[r2SCAN] YAu (Cmcm): elastic constant (C11) = 110 GPa, elastic constant (C12) = 66.4 GPa, elastic constant (C13) = 69.5 GPa, elastic constant (C22) = 140 GPa, elastic constant (C23) = 83.1 GPa, elastic constant (C33) = 128 GPa
[r2SCAN] La₅Ga (#12): elastic constant (C46) = -3.3 GPa
[r²SCAN+rVV10] Cs₄Bi₂CdCl₁₂ (#166): elastic constant (C11) = 30.9 GPa, elastic constant (C12) = 13.0 GPa, elastic constant (C13) = 13.6 GPa, elastic constant (C33) = 34.7 GPa, elastic constant (C44) = 9.3 GPa, elastic constant (C14) = -0.7 GPa
[r²SCAN+rVV10] C14H8AgN5 (C2/c): elastic constant (C11) = 27.0 GPa, elastic constant (C12) = 13.2 GPa, elastic constant (C13) = 30.2 GPa, elastic constant (C22) = 33.0 GPa, elastic constant (C23) = 17.6 GPa, elastic constant (C33) = 73.4 GPa